Computed values

## electron attachment to an isolated Fe(CO)(NO) molecule with dissociation into neutral Fe(CO) and the NO⁻ anion
ωB97M-V//ωB97X-D3(BJ) results
remark: not checked against measurements; the double hybrid and the other functionals disagree; spin-contaminated; a ground state's spin is unsure
thermodynamic threshold energy at 0 K: 2.18 eV

## gas-phase dissociative electron attachment e⁻ + CoCp(C2H4) → CoCp⁻ + C2H4
ωB97M-V//ωB97X-D3(BJ) results
remark: not checked against measurements; a structure keeps a stray imaginary mode
thermodynamic threshold energy at 0 K: 1.04 eV

## gas-phase dissociative ionization e⁻ + HfCp(NMe2) → HfCp + NMe2⁺ + 2 e⁻
ωB97M-V//ωB97X-D3(BJ) results
remark: not checked against measurements; spin-contaminated; a ground state's spin is unsure; the ion is taken intact, though it has a lower isomer
thermodynamic threshold energy at 0 K: 12.67 eV

## dissociative electron ionisation of an isolated ReO₃ molecule giving neutral ReO₂, O⁺ and 2 outgoing electrons
CCSD(T)//ωB97X-D3(BJ) results
remark: not checked against measurements; a large triples correction
thermodynamic threshold energy at 0 K: 20.02 eV

## dissociative ionization of gas-phase NbFCl₃ by electron impact to give NbCl₃⁺ + F + 2e⁻
ωB97M-V//ωB97X-D3(BJ) results
remark: not checked against measurements
thermodynamic threshold energy at 0 K: 13.65 eV

## gas-phase dissociative electron attachment e⁻ + Ir(C5Me5) → Ir + C5Me5⁻
B2GP-PLYP-D3(BJ)//ωB97X-D3(BJ) results
remark: not checked against measurements; includes a large, rough spin-orbit shift; a ground state's spin is unsure
thermodynamic threshold energy at 0 K: 2.05 eV

## dissociative attachment process e + MoCl(CO) → Cl⁻ + Mo(CO) in the gas phase
B2GP-PLYP-D3(BJ)//ωB97X-D3(BJ) results
remark: not checked against measurements
thermodynamic threshold energy at 0 K: 1.37 eV

## gas-phase ion-pair formation e⁻ + GaMe3(NCMe) → GaMe2(NCMe)⁺ + CH3⁻ + e⁻, NCMe: acetonitrile
r2SCAN-D4//ωB97X-D3(BJ) results
remark: not checked against measurements
thermodynamic threshold energy at 0 K: 7.89 eV